crystal & method & remark & distance to the nearest Cu atom (at the easiest hop's saddle) [Å] & height above the clean surface's outermost atom (at the easiest hop's saddle) [Å] & Bader charge (at the easiest hop's saddle) [e] & magnitude of its Hirshfeld spin moment (at the easiest hop's saddle) [μB] \\
\hline
isolated Cu adatom on Cu(100) with 0.25 ML S & r2SCAN+rVV10 & the added element's arrangement is assumed & 2.27 & 0.45 & 0.33 & 0.00 \\
a single Ir adatom on one layer of pseudomorphic Cu on Ir(111) & r2SCAN+rVV10 & the added element's arrangement is assumed & 2.33 & 1.60 & -0.39 & 1.51 \\